Calculated properties

According to hybrid DFT (HSE06), Sr2ScAg3 [P4/mmm] has a ΔEf of -0.18 eV/atom.

According to r²SCAN+rVV10, tetragonal CaZrPd2 [P4/mmm] (remark: doubtful: it includes the strain energy of another functional's geometry) has a ΔEf of -0.69 eV/atom.

At the OFR2 level, Ni3Si [Pm-3m] shows a ΔEf of -0.46 eV/atom. As measured, it has a formation enthalpy of -149 kJ/mol, or -0.386 eV/atom (298 K).

At the DFT (r2SCAN) level, hexagonal TiPdGe [P-62m] shows a ΔEf of -0.71 eV/atom.

According to DFT-PBEsol, trigonal Cd6Zn2Se5Te3 [P3m1] has a ΔEf of -0.48 eV/atom.

At the hybrid DFT (HSE06) level, tetragonal K2Li2SSe [P4mm] shows a ΔEf of -1.32 eV/atom.

At the rev-vdW-DF2 level, tetragonal AgCuIn2Se4 [I-4] (remark: doubtful: it includes the strain energy of another functional's geometry) shows a ΔEf of -0.38 eV/atom.

At the SCAN level, Bi2ScAlO6 [R3] (remark: doubtful: it includes the strain energy of another functional's geometry) shows a ΔEf of -2.40 eV/atom.

At the PBEsol+SOC level, monoclinic W5Ru3 [Pm] (remark: doubtful: it includes the strain energy of another functional's geometry) shows a ΔEf of 0.16 eV/atom.

According to PET-OMat-S (machine-learned potential), cubic Ca4Pt [Pm-3m] has a ΔEf of -0.45 eV/atom.

According to SevenNet-0 (machine-learned potential), trigonal PbGeTeO6 [P312] has a ΔEf of -1.37 eV/atom.

At the DFT (r2SCAN) level, tetragonal Cs2CoClF5 [I4mm] (remark: doubtful: the run may have ended in a false, metastable or unconverged electronic or spin state) shows a ΔEf of -2.31 eV/atom.